| Compound | Functional | Remark | Shortest distance to an Al atom at the transition state of the lowest-barrier hop [Å] | Transition-state height above the clean surface's topmost atom, for the lowest-barrier hop [Å] | Hirshfeld spin moment (absolute value) of the diffusing adatom at the top of the lowest hopping barrier [μ_B] |
|---|---|---|---|---|---|
| Mo monomer on Al(111) with a quarter of the first-layer atoms replaced by Pd | r2SCAN+rVV10 | functionals disagree on its spin; the added element's arrangement is assumed | 2.50 | 1.76 | 3.17 |